formula  symmetry  case  theory  result
RuAl (ruthenium aluminide)  -  (110)-cut slab, about 11 Å thick, with Ge for the outermost Al  DFT (PBE)  average nearest-neighbor distance ⟨dNN⟩ 2.594 angstrom; thickness between the outermost atoms 8.505 angstrom; distance from a substituted site to the nearest host atom in the film 2.601 angstrom
MoTaSe4  C2/m  two-dimensional structure, 3 layers  PBE+D3(BJ)  average nearest-neighbor distance ⟨dNN⟩ 2.553 angstrom; thickness between the outermost atoms 15.98 angstrom; mean interlayer distance 6.305 angstrom
Sn8AuPd(010)  C222  17.4 Å film  DFT (PBEsol)  average nearest-neighbor distance ⟨dNN⟩ 2.770 angstrom; film thickness t from the outermost nuclear positions 14.28 angstrom; shortest nearest-neighbor distance 2.723 angstrom
FeCo5  P-6m2  (11-20) surface, 3.7 Å film  DFT (PBEsol)  average nearest-neighbor distance ⟨dNN⟩ 2.335 angstrom; film thickness t from the outermost nuclear positions 2.439 angstrom; shortest nearest-neighbor distance 2.285 angstrom
TiHfSi4(110)  F222  4.2 Å film  DFT (PBEsol)  average nearest-neighbor distance ⟨dNN⟩ 2.455 angstrom; film thickness t from the outermost nuclear positions 3.034 angstrom; shortest nearest-neighbor distance 2.388 angstrom
SrPbZrTiO6  I-4  (100) surface, 5.7 Å film  DFT (PBE)  average nearest-neighbor distance ⟨dNN⟩ 1.998 angstrom; film thickness t from the outermost nuclear positions 4.628 angstrom; shortest nearest-neighbor distance 1.748 angstrom
Ni2CoFe(110)  Pmmm  6.0 Å film  DFT (PBEsol)  average nearest-neighbor distance ⟨dNN⟩ 2.421 angstrom; film thickness t from the outermost nuclear positions 4.028 angstrom; shortest nearest-neighbor distance 2.410 angstrom
GdN (gadolinium mononitride)  Fm-3m  (001) face, 10.0 Å film  DFT (PBE)  average nearest-neighbor distance ⟨dNN⟩ 2.364 angstrom; film thickness t from the outermost nuclear positions 7.359 angstrom; shortest nearest-neighbor distance 2.352 angstrom